Simulation summary

HSE06 predicts that a niobium atom occupying a magnesium lattice site (Nb_Mg) in MgO (charge +2, spin 1/2, about D4h symmetry, nucleus: O with 6 Mg at 2.05 to 2.12 Å, 4.7 Å from the atom with the most spin, mean of 8 alike) has a ¹⁷O Fermi contact term of -0.69 MHz, a ¹⁷O dipolar hyperfine coupling T (A∥ = a_iso + 2T) of -0.24 MHz, a ¹⁷O quadrupole coupling constant of -0.08 MHz, a N↑ − N↓ in the atom's Voronoi cell of 0.001 electrons and a site-projected net spin of p character (PAW sphere) of 0.001 electrons.